Within SCAN, Pb2HfTiO6 in P4mm (+2% biaxial strain in the (001) plane, other dimensions held) is found to have a reciprocal of the direction-averaged inverse hole effective mass of 0.593 m0, an elastic strain energy of 11.13 meV per atom and a mean biaxial stress (tension positive) of 6.481 GPa.
Within rev-vdW-DF2, CdZnSeTe in Pmm2 (+2% biaxial strain in the (001) plane) is found to have an atomic volume of 30.0 Å³ per atom.
Within EAM (force field), Fe2Pt3Ni3 in P4mm is found to have an atomic volume of 12.2 Å³ per atom.
Within DFT-r2SCAN, BaSr2Nb3O9 in P4/mmm (+2.4% biaxial strain in the (110) plane) is found to have an atomic volume of 13.7 Å³ per atom.
SrAg4PSb in R3m was studied in PET-MAD-S 1.6 (machine-learned potential), where its formation energy equals -0.33 eV/atom.
Within DFT-PBEsol, AuSn in R-3m is found to have a B0 of 71 GPa.
Within PBE+D3(BJ), AuInS2 in P3m1 is found to have an atomic volume of 24.6 Å³ per atom.
Within DFT-PBEsol, AgSeVO5 in Pbcm is found to have a unit-cell parameter a of 3.953 angstrom, a b lattice parameter of 20.36 angstrom, a c lattice constant of 5.255 angstrom, a ρ of 4.990 g/cm^3, an avg. NN distance rNN of 1.780 angstrom and a distance from vanadium to the closest atom in its first coordination shell of 1.620 angstrom.
TaNbRu2 in Pmmm was studied in PW91 (remark: doubtful: it includes the strain energy of another functional's geometry), where its formation energy equals -0.25 eV/atom.
Within DFT-PBEsol, Sb2S in Cmce (at 2 GPa) is found to have a DOS near EF (about ±0.4 eV) of 0.460 states/eV per atom.
Within revPBE, GaB2As3 in Imm2 (+1% biaxial strain in the (001) plane) is found to have a computed band gap of 0.76 eV.
AuTlAsCl in P3m1 was studied in rev-vdW-DF2, where its formation energy equals -0.14 eV/atom.
AuIn2Sn2Sb in R3m was studied in DFT-PBEsol, where its formation energy equals -0.05 eV/atom.
Within DFT-PBEsol, InGaO3 in Cm (+1.5% uniaxial strain along [010]) is found to have a reciprocal of the direction-averaged inverse hole effective mass of 1.931 m0, an elastic strain energy of 1.632 meV per atom and a stress along the uniaxial loading direction (positive for tension) of 3.090 GPa.
Within AM05, ZrTi3Si4 in Cc (+0.75% biaxial strain in the (001) plane) is found to have a DOS near EF (about ±0.4 eV) of 0.414 states/eV per atom.
Within MACE-MPA-0 (machine-learned potential), WC-type molybdenum phosphide (-2% uniaxial strain along [11-20]) is found to have an elastic strain energy of 6.176 meV per atom and a stress along the uniaxial loading direction (positive for tension) of -6.911 GPa.